Calculated properties

palladium at the coincidence-lattice interface between Mo(110) and bcc Ta(110), substitution at the Mo site under greatest compression, one solute per 0.63 nm², 9:8 surface-cell ratio, relative rotation 19.5°, Ta under 1.1% and 1.1% strain by DFT-r2SCAN (remark: not checked against measurements; an idealized interface, with no sites tried inside the Ta; an atom of the conductor has entered the other material) → segregation energy from a substitutional site in bulk Mo (negative if bound) 0.25 eV
amorphous In-Ga-Zn-O (In:Ga:Zn = 3:1:1), O atom (bonded to 1 In and 2 Ga; to 2 In and 2 Ga without the defect; 3.63 Å from the defect) at an O vacancy (charge 0; the missing O was bonded to 4 In; nearest metals In at 1.8 Å, In at 1.9 Å, In at 2.3 Å, In at 2.8 Å and Zn at 3.8 Å) by DFT-r2SCAN (remark: not checked against measurements; a learned potential made the glass; the structure isn't a minimum in HSE06; includes a lasting rearrangement of the glass; with the core hole its sign may differ) → initial-state O 1s binding-energy shift (relative to its element's mean in the defect-free film) 0.01 eV, initial-state O 1s binding-energy shift (relative to the same atom without the defect) -0.47 eV
amorphous In-Ga-Zn-O (In:Ga:Zn = 5:1:6), Zn atom (bonded to 4 O; 2.35 Å from the defect) at interstitial H (charge -1; as H on metal; nearest metals Zn at 1.6 Å, In at 2.0 Å, Zn at 2.4 Å, Zn at 2.6 Å and Zn at 3.2 Å) by HSE06 on r2SCAN geometries (remark: such values missed their lab check; a learned potential made the glass; usually not the lowest form at this charge; includes a lasting rearrangement of the glass) → quadrupole coupling C_Q of ⁶⁷Zn -19.8 MHz
gas-phase protolysis TaH3Cp2 + HBr → TaH3CpBr + CpH by PW6B95-D3(BJ) on a saddle from the learned potential OrbMol-v2 (remark: not checked against measurements; DFT didn't confirm this saddle) → transition-state electronic energy relative to the separated reactants (singlet path, step 1 of 2) 103.5 kJ/mol, transition-state electronic energy relative to the separated reactants (singlet path, step 2 of 2) 132.2 kJ/mol
tetragonal Hf<sub>2</sub>Si in I4/mcm, C on Si's site near Si on Hf's site by DFT-PBEsol (remark: not checked against measurements) → formation energy relative to that of C's most stable site (extreme Hf-rich limit, where a native defect costs no energy) 5.71 eV, formation energy relative to that of C's most stable site (extreme Si-rich limit, where a native defect costs no energy) 1.77 eV, formation energy relative to that of C's most stable site (chemical potentials midway between their two extremes) 2.78 eV
polar o-Hf<sub>0.5</sub>Zr<sub>0.5</sub>O<sub>2</sub> co-doped on the cation sublattice with Y (12.5%) and Mo (6.25%), zero stress, single Hf<sub>13</sub>Zr<sub>13</sub>Y<sub>4</sub>Mo<sub>2</sub>O<sub>64</sub> SQS, single domain, axis 1 ∥ long axis, axis 3 ∥ P (fluorite reference) by r2SCAN+rVV10 (remark: not checked against measurements) → elastic constant C11 313 GPa, elastic constant C22 357 GPa, elastic constant C33 355 GPa, elastic constant C23 117 GPa, elastic constant C13 93 GPa, elastic constant C12 120 GPa
Hf(CH3)Cp2 adsorbed on Si-terminated HfSi(210) (axes b < c < a) by rev-vdW-DF2 → net Bader charge on the adsorbate -0.09 e, work function change on adsorption (one adsorbate per 2.14 nm²) -0.60 eV, highest harmonic wavenumber of the adsorbate 3158 cm-1
Si<sub>0.5</sub>Ge<sub>0.5</sub>(100) with every dimer's Si capped by OH and its Ge by H, the OH groups on alternate sides of the row, band of the antisymmetric deformation of CH3 bonded to N (12 modes per cell) at the reacting site after the step O-H* + Hf(NMe2)4 → O-Hf(NMe2)3* + HNMe2, 1.2 nm² per periodic cell by r2SCAN+rVV10 (remark: one random arrangement of the alloy; the product may have lower forms) → harmonic wavenumber (intensity-weighted mean) 1476 cm-1, harmonic wavenumber with D in place of H 1062 cm-1
aluminum substituting for indium together with added fluorine near the amorphous HfO<sub>2</sub>/amorphous In<sub>2</sub>O<sub>3</sub> interface, distance from interface 1 into the amorphous In<sub>2</sub>O<sub>3</sub>: 0.3 Å by DFT-HSE06 (remark: one site in one model; shallow levels aren't counted; the passivant doesn't stay bonded at the defect; includes a wider rearrangement of the stack; its depth differs with its charge) → stable charge with the Fermi level at the VBM of amorphous In2O3 1 e, stable charge with the Fermi level at the CBM of amorphous In2O3 -1 e
zinc-blende GaP in F-43m, Pt on Ga's site, charge +1, spin 1, about Cs symmetry, nucleus: P with 4 Ga at 2.36 Å, 5.95 Å from the atom with the most spin, mean of 2 alike by r2SCAN on HSE06 geometries (remark: the ground state is unsure) → net spin on the atom (in its Voronoi cell) 0.029 electrons
pristine (001) facet of m-HfO<sub>2</sub>, O atom (bonded to H and O, and to Hf of the surface) of intact adsorbed H2O2, surface concentration Γ = 0.95 nm⁻² by r2SCAN on r2SCAN+rVV10 geometries (remark: the surface is metastable, as it has a lower form; at best metastable, as a reacted form is lower; a bond of the surface opens; less sure, as electrons probably drifted into a level that the hole pulls down) → Bader charge of O (with the core hole, counting its charge) -0.54 e, adsorbate's gain of Bader electrons with the core hole (which overstates the charge transfer) 0.30
amorphous oxide of In and Ga in the atomic ratio 1:2, O atom (bonded to 1 In and 2 Ga; 3.76 Å from the defect) at an O vacancy (charge 0; the missing O was bonded to 1 In and 2 Ga; nearest metals Ga at 1.7 Å, In at 1.8 Å, Ga at 2.4 Å, Ga at 3.4 Å and Ga at 3.4 Å) by DFT-r2SCAN (remark: such values missed their lab check; a learned potential made the glass; it may ionize in a larger cell) → quadrupole coupling C_Q of ¹⁷O 5.30 MHz, field-gradient asymmetry η 0.36
B diffusion along the (20-21)[1-210] symmetric tilt grain boundary in hcp Ru by DFT-PBEsol (remark: the same calculation in r2SCAN missed its lab check) → activation energy including any defect formation (along [1-210]) 1.01 eV, activation energy including any defect formation (along [10-1-4]) 3.49 eV, activation energy in the easiest direction minus the bulk's -0.79 eV, activation energy in the easiest direction minus the bulk's, plus the segregation energy -2.44 eV
the reaction SiH3N(CH3)2* → SiH2N(CH3)2* + H* on Si-terminated tetragonal MoSi2(112) precovered with 16.9 Si per nm², 1.24 nm² cell by optB88-vdW//rev-vdW-DF2 (remark: the same calculation in rev-vdW-DF2 missed its lab check on clean surfaces' barriers; the surface itself rearranges; the layer has a lower arrangement that the search missed; the layer rearranges into a lower form than its reference) → activation barrier from the adsorbed reactant 1.09 eV
amorphous oxide of In and Ga in the atomic ratio 2:1, Ga atom (bonded to 4 O; 3.00 Å from the defect) at an O vacancy holding one H (charge +1; as H on metal; the missing O was bonded to 2 In and 1 Ga; nearest metals Ga at 1.9 Å, In at 2.1 Å, In at 2.4 Å, Ga at 3.0 Å and In at 3.1 Å) by DFT-r2SCAN (remark: not checked against measurements; a learned potential made the glass; without the cell's charged background, about 0.2 eV higher per unit of positive charge; with the core hole its sign may differ) → initial-state Ga 1s binding-energy shift (relative to its element's mean in the defect-free film) 0.42 eV, initial-state Ga 1s binding-energy shift (relative to the same atom without the defect) 0.03 eV
tetragonal HfSiO<sub>4</sub> in I4<sub>1</sub>/amd, arsenic interstitial, lowest-energy structure on the migration pathway by DFT-HSE06 (remark: a rival form or path lies close; not checked against measurements) → lowest principal value of the elastic dipole (positive if it expands the crystal) (charge +3, Fermi level at the valence band top) 13.2 eV, middle principal value of the elastic dipole (positive if it expands the crystal) (charge +3, Fermi level at the valence band top) 25.8 eV, highest principal value of the elastic dipole (positive if it expands the crystal) (charge +3, Fermi level at the valence band top) 32.3 eV